First-principles data

1. AlGa2Ir3 (P4/mmm): PBEsol+SOC calculated electronic band gap 0.0 eV
2. Ag2MgBaSi (I-4m2): hybrid DFT (HSE06) calculated electronic band gap 0.0 eV
3. V2MgO5 (Cmcm): hybrid DFT (HSE06) calculated electronic band gap 3.5 eV
4. In3VZr2 (R-3m), on the lattice of Zr2VAl3: DFT (r2SCAN) calculated electronic band gap 0.0 eV
5. AuRbS (Cmcm), on the lattice of CsAuS: hybrid DFT (HSE06) calculated electronic band gap 2.8 eV
6. Pd2AuIn (P4/mmm): HSE12s calculated electronic band gap 0.0 eV
7. SnSTe (F-43m): hybrid DFT (HSE06) (remark: doubtful) calculated electronic band gap 0.3 eV
8. PdCsO6Br (P312), on the lattice of CsPdO6I: MN12-L calculated electronic band gap 2.4 eV
9. CsK2Sb (caesium potassium antimonide) (Fm-3m), -3% biaxial strain in the (001) plane, other dimensions held: hybrid DFT (HSE06) calculated electronic band gap 1.9 eV [expt.: CsK2Sb (cubic, AlCu2Mn type, Fm-3m): band gap 1.0 eV (p-type)]
10. Al3Ga2InP6 (P-4m2): LAK calculated electronic band gap 2.3 eV
11. Au4HfSi (Cmmm), on the lattice of HfAu4Ga: DFT (PBEsol) calculated electronic band gap 0.0 eV
12. Al2AuNb (P4/mmm), on the lattice of NbRhAl2: revTPSS calculated electronic band gap 0.0 eV
13. KCuO2 (potassium cuprate(III)) (Cmcm): PBEsol+DMFT calculated electronic band gap 1.4 eV
14. Al5In (Pmmm), on the lattice of AgAl5: hybrid DFT (HSE06) calculated electronic band gap 0.0 eV
15. wurtzite ZnSe (P63mc), +1% biaxial strain in the (11-20) plane: hybrid DFT (HSE06) calculated electronic band gap 2.3 eV [expt.: unstrained ZnSe (wurtzite, P63mc): band gap 2.8 eV (300 K, direct)]
16. BeZn7S5Se3 (P3m1): hybrid DFT (HSE06) calculated electronic band gap 2.8 eV
17. CrB-type YGe (Cmcm), -0.8% biaxial strain in the (001) plane: HSEsol calculated electronic band gap 0.0 eV [expt.: unstrained YGe (Cmcm): band gap 0 eV (metallic, no gap)]
18. ZrAl2CaO6 (R3): DFT (LDA) calculated electronic band gap 4.3 eV
19. Cd4ZnS2Te3 (R3m): hybrid DFT (HSE06) calculated electronic band gap 0.9 eV
20. BaPdSb2 (Cmcm): DFT (r2SCAN) calculated electronic band gap 0.0 eV
21. hexagonal Sb2Te (P-3m1), +1.5% biaxial strain in the (10-10) plane, other dimensions held: r2SCAN+D3(BJ) calculated electronic band gap 0.0 eV
22. AlZrC (P4/nmm): hybrid DFT (HSE06) calculated electronic band gap 0.0 eV
23. W2Ti2CN (I-4m2): WC calculated electronic band gap 0.0 eV
24. In2AuAgZr8 (C2/m), +1% biaxial strain in the (001) plane: hybrid DFT (HSE06) calculated electronic band gap 0.0 eV